Computed values

compound & space group & case & method & enthalpy of solution of Nb substituting for Ta [eV] & enthalpy of solution of Nb substituting for Ta at the solubility limit [eV] & ΔV per Nb-for-Ta substitution [Å³] \\
\hline
Ru$_{3}$Ta & Pm$\bar{3}$m, cubic & dilute Nb impurity & DFT (PBEsol) & -0.65 & 0.00 & -0.1 \\
Ta3AlC & Cmcm & dilute Nb solute & DFT (PBEsol) & -0.21 & 0.40 & 0.0 \\